Simulation summary

## Sc4Pd2CuIn (R-3m, No. 166), (10-10) slab, slab thickness = 5.4 Å
HSE12 results
DOS near EF (about ±0.2 eV): 0.488 states/eV per atom